WCo3Si4 [R3] by HSE06 => calculated band gap 0.00 eV
Au2CdGeS3Se [Cm] by r²SCAN => formation energy -0.29 eV/atom